| Compound | Symmetry | System | Functional | E_strained − E_unstrained [meV per atom] | Average of the two in-plane principal stresses (tension taken as positive) [GPa] |
|---|---|---|---|---|---|
| Ga3In3O12W | R3 | (0001)-plane biaxial strain: +1% | r2SCAN+rVV10 | 1.173 | 2.028 |
| ZrPCl | P3m1 | +1.6% biaxial strain in the (0001) plane, other dimensions held | LDA | 4.811 | 2.120 |